Task: estimate the r²SCAN result for phosphorus solute at the Σ7 CSL symmetric tilt boundary (321)[-111] in fcc copper (solute on the Cu site 1.1 Å away from the interface plane, boundary area of 0.96 nm² per solute atom) (remark: this method missed its lab check).
Answer: E_seg relative to a substitutional site in bulk Cu (negative if bound) -0.46 eV